L12 Ni3Ge, rhodium incorporated on the germanium sublattice (Rh_{Ge}), 1 out of 8 | DFT-LDA | N(E) within ~0.4 eV of E_F: 1.002 states/eV per atom
ScRh2CoB (space group P4/mmm), nickel incorporated on the rhodium sublattice (Ni_{Rh}), 1 out of 12 | BEEF-vdW | N(E) within ~0.4 eV of E_F: 0.467 states/eV per atom | degree of spin polarisation around E_F: -53.46 % | net spin magnetization integrated over the cell: 4.866 μB | maximum atom-resolved spin moment: 0.841 μB
MgCd4S3Te2 (space group I-4m2), (100)-oriented surface, 8.6 Å thick | DFT-LDA | IP: 5.65 eV
BaAgCuS2 (space group Cmme) | GGA-PBEsol | ΔE_f: -0.94 eV atom⁻¹
LaRh2GaGe (space group I4mm), neutral La vacancy, 25-atom cell, from the pure elements | GGA-PBEsol | formation energy: 4.21 eV
Zr2Ir2CoNiAl2 (space group P-4m2) | GAM | N(E) within ~0.4 eV of E_F: 0.542 states/eV per atom | degree of spin polarisation around E_F: 23.05 % | maximum atom-resolved spin moment: 1.348 μB
WSSe (space group P-6m2), iron incorporated on the tungsten sublattice (Fe_{W}) (next to 6 S), 1 out of 8 | rev-vdW-DF2 | substitutional energy: 2.60 eV
InGa5Sb3As3 (space group Pmm2) | r²SCAN | ΔE_f: -0.29 eV atom⁻¹
Rb4KI5 (space group Immm) | HSE | lattice parameter a: 5.219 Å | lattice constant b: 7.395 Å | cell length c: 26.12 Å
VIrAl2 (space group Fm-3m), (110) surface, 6.4 Å film | PBEsol+DMFT | maximum long-time d-shell magnetic moment in the paramagnetic phase: 2.981 μB | maximum short-time (τ = 0) d-shell moment: 3.257 μB
TiNbAlN (space group P-6m2), neutral titanium self-interstitial (Ti_{i}), vs. pure elements, 32 atoms/cell | vdW-DF2 (remark: doubtful: it includes the strain energy of another functional's geometry) | formation energy: 4.28 eV
PdIn2 (space group Fddd), (100)-oriented surface, 8.2 Å thick | r²SCAN | surface energy: 0.77 J m⁻²
Hf2IrAl3 (space group P63/mmc), (10-10)-oriented surface, 4.5 Å thick | GGA-PBEsol | work function Φ: 3.81 eV
TiNi3Ge2 (space group P63/mmc), silicon incorporated on the germanium sublattice (Si_{Ge}), 1 out of 12 | PET-OMat-S (machine-learned potential) | substitutional energy: -0.53 eV
CsBr2 (space group I4/mmm), (110)-oriented surface, 10.3 Å thick | HISS+SOC | IP: 6.52 eV
HfZrPd4In2 (space group P-6m2), (11-20)-oriented surface, 11.2 Å thick | GGA-PBEsol | calculated bandgap energy: 0.00 eV
SrFeO6I (space group P312), neutral oxygen vacancy (V_{O}), periodic cell with 27 atoms | PBEsol+DMFT (remark: not the ground state) | maximum long-time d-shell magnetic moment in the paramagnetic phase: 4.707 μB | maximum short-time (τ = 0) d-shell moment: 4.734 μB
ScMnSi (space group P4/nmm) | GGA-PBEsol | bulk modulus K: 120 GPa
In6Ga3BP4As6 (space group C2) | MACE-MPA-0 (machine-learned potential) | cell volume per atom: 24.9 Å³ per atom
RhCo2Ni (space group P4mm), (110)-oriented surface, 5.4 Å thick | HSE | calculated bandgap energy: 0.00 eV
YGaSe2 (space group R-3m), (11-20)-oriented surface, 8.1 Å thick | WC (remark: doubtful: it includes the strain energy of another functional's geometry) | surface energy: 0.70 J m⁻²
Sc2Co3Al (space group P63/mmc), (10-10)-oriented surface, 8.7 Å thick | HSE | calculated bandgap energy: 0.00 eV
BaHfAu2Ga2 (space group P-6m2) | HISS+SOC | calculated bandgap energy: 0.00 eV
Sb4SeTe5 (space group P2/m), two-dimensional (2D) nanosheet, N = 2 layers | rev-vdW-DF2 | EA: 4.64 eV